monoclinic InRhBr$_6$ in No. 5, 2D form, 2-layer
functional: sX-LDA
ionization energy: 7.80 eV

hexagonal CsY$_2$TlSe$_4$ in No. 187, (11-20)-oriented surface, slab thickness = 4.1 Å
functional: optPBE-vdW
ionization energy: 5.33 eV

monoclinic GaAl$_2$P$_2$Sb in No. 8, (010)-oriented surface, slab thickness = 10.0 Å
functional: HSE06
ionization energy: 5.74 eV

Sb4S2SeTe3 in Cm, sheet, 1 layer
functional: HSE06+D3(BJ)
remark: doubtful
ionization energy: 6.30 eV

Ag3PSe4 in Pmn21, (100) surface, 11.8 Å film
functional: HSE12
ionization energy: 5.98 eV

CsH2N, (110) film, about 10 Å thick (on the ordered crystal's own axes)
functional: optB88-vdW
ionization energy: 2.77 eV

rhombohedral MgHfN$_2$ in No. 166, (10-10)-oriented surface, slab thickness = 5.5 Å
functional: HSE06
ionization energy: 4.26 eV

tetragonal ZnSb$_2$ in No. 96, (100)-oriented surface, slab thickness = 8.9 Å
functional: HSE12s
ionization energy: 5.26 eV

16H polytype of CdI$_2$ in No. 186, 2D form, 3-layer
functional: LDA
ionization energy: 6.37 eV

monoclinic CaAl$_2$O$_4$ in No. 11, (010)-oriented surface, slab thickness = 7.5 Å
functional: HSE06
ionization energy: 6.36 eV

orthorhombic In$_3$B$_2$PAs$_4$ in No. 44, (100)-oriented surface, slab thickness = 3.8 Å
functional: HSE06
ionization energy: 4.55 eV

Ga2NP in Pmc21, (110) surface, 15.2 Å film
functional: HSE06
ionization energy: 5.68 eV

trigonal Al$_4$AsSb$_3$ in No. 156, (11-20)-oriented surface, slab thickness = 6.4 Å
functional: r2SCAN
ionization energy: 5.33 eV

cubic CoSeS in No. 198, (001)-oriented surface, slab thickness = 5.6 Å
functional: PBEsol+SOC
ionization energy: 4.89 eV

monoclinic InAl$_2$Sb$_3$ in No. 9, (010)-oriented surface, slab thickness = 13.3 Å
functional: HLE17
ionization energy: 5.86 eV

Mg3N2 in R-3c, (11-20) surface, 5.4 Å film
functional: PBEsol+D3(BJ)
ionization energy: 2.98 eV

KSrBr3 in Cmcm, (110) surface, 12.6 Å film
functional: WC
ionization energy: 6.40 eV

monoclinic AgCuGeSe$_3$ in No. 9, (010)-oriented surface, slab thickness = 12.1 Å
functional: PBEsol
ionization energy: 4.93 eV

Hf3N4 in R-3m, (10-11) surface, 14.6 Å film
functional: HSE06
ionization energy: 5.82 eV

tetragonal CdHg$_2$Te$_3$ in No. 119, (100)-oriented surface, slab thickness = 9.2 Å
functional: r2SCAN
ionization energy: 5.26 eV

monoclinic Pb$_3$SnSSe$_3$ in No. 8, (010)-oriented surface, slab thickness = 8.5 Å
functional: HSE12+SOC
ionization energy: 5.04 eV

orthorhombic NbO$_2$I in No. 62, 2D form, 2-layer
functional: r²SCAN+D3(BJ)
ionization energy: 5.91 eV

orthorhombic Na$_2$UO$_4$ in No. 55, (100)-oriented surface, slab thickness = 11.4 Å
functional: r2SCAN
ionization energy: 5.97 eV

marrite (AgPbAsS$_3$), (001)-oriented surface, slab thickness = 3.6 Å
functional: WC
ionization energy: 5.02 eV